Simulation summary

Crystal, Symmetry, System, Method, Remark, Result
Sr2MnFeO6, No. 123, +1.6% (100) biaxial strain, MACE-MPA-0 (machine-learned potential), -, total energy per atom referenced to zero strain 5.010 meV per atom; average in-plane stress (tensile positive) 4.122 GPa
HfZrN2, C2/m, R-3m order, DFT (PBE), doubtful: it includes the strain energy of another functional's geometry, total-energy difference E − E(ordered C2) -7.879 meV per atom
ScAl3O6, No. 8, +1% (100) biaxial strain, CHGNet 0.3.0+D3(BJ) (machine-learned potential), -, total energy per atom referenced to zero strain 1.738 meV per atom; average in-plane stress (tensile positive) 2.820 GPa
Mg2Cd2ZnHgTe6, No. 5, +1% (100) biaxial strain, CHGNet 0.3.0 (machine-learned potential), -, volume 34.6 Å³/atom